First-principles data

Q: What does rSCAN give for Ti4RuCo4Ni (P4/mmm) (remark: doubtful: it includes the strain energy of another functional's geometry)?
A: The heat of formation is -0.3 eV per atom.

Task: estimate the DFT-PBEsol result for ordered Hf₀.₂₅Ti₀.₇₅O₂ (No. 12).
Answer: heat of formation -3.3 eV per atom